Simulation summary

crystal & space group & case & method & remark & result \\
\hline
AuPtCa2P2 & P-6m2, #187 & (001) plane strained biaxially by +3% & SevenNet-0 (machine-learned potential) & - & E_strain 7.093 meV atom⁻¹; average in-plane normal stress (+ tensile, − compressive) 1.822 GPa \\
Hf3TiS5Se3 & P3m1, #156 & - & r2SCAN+rVV10 & - & formation enthalpy -1.7 eV atom⁻¹ \\
TiWV2 & Fm-3m, #225 & P = 3 GPa & SevenNet-0 (machine-learned potential) & - & volume 15 Å3/atom \\
In2Ni4YLa & P-6m2, #187 & - & HSE06 & - & single-crystal elastic constant C33 103.2 GPa; single-crystal elastic constant C44 28.93 GPa; ν (Hill average) 0.326; longitudinal acoustic velocity (polycrystalline average) 4.039 km/s; polycrystalline shear wave velocity 2.052 km/s; θ_D from elastic constants 257.6 K \\
PtCaGeSi2 & I4mm, #107 & - & MS2 & - & formation enthalpy -0.5 eV atom⁻¹ \\
AlInB2N4 & Pmm2, #25 & - & GGA-PBEsol & without LO-TO splitting & highest phonon wavenumber at q = 0 (without LO–TO splitting) 898 cm-1 \\
Ag2MgSiTe4 & I-4, #82 & - & HSE06 & - & volume 31 Å3/atom \\
RhZrHf2 & P4/mmm, #123 & uniaxial [110] strain of +1.6% & r²SCAN & - & average transverse strain -0.571 % \\